* rhombohedral ZrNb(PO4)3 in R3c: r²SCAN absolute value of the nuclear quadrupole coupling constant of niobium 2.54 MHz, highest pure quadrupole resonance frequency of niobium 0.424 MHz, electric field gradient V_zz at P -2.23 ×10²¹ V/m², electric field gradient asymmetry η at the phosphorus nucleus 0.46
* La2Mg2Ru in I4/mmm: r²SCAN absolute value of the nuclear quadrupole coupling constant of magnesium 1.47 MHz, highest pure quadrupole resonance frequency of magnesium 0.442 MHz, electric field gradient V_zz at Ru 3.91 ×10²¹ V/m², electric field gradient asymmetry η at the ruthenium nucleus 0.00, absolute value of the nuclear quadrupole coupling constant of ruthenium 43.5 MHz, highest pure quadrupole resonance frequency of ruthenium 13.0 MHz